Task: estimate the DFT (PBE) result for Au5Pt3Sr8As8 (space group Amm2).
Answer: formation energy -0.97 eV atom⁻¹

Task: estimate the DFT-LDA result for GeSi2N4 (space group P21/m) (remark: doubtful: it includes the strain energy of another functional's geometry).
Answer: formation energy -1.21 eV atom⁻¹

Task: estimate the DFT-LDA result for TiBrCl3 (space group P1) (remark: doubtful: it includes the strain energy of another functional's geometry).
Answer: formation energy -1.71 eV atom⁻¹

Q: What does PBE+D3(BJ) give for VZrHfTe6 (space group Cm)?
A: The formation energy is -0.64 eV atom⁻¹.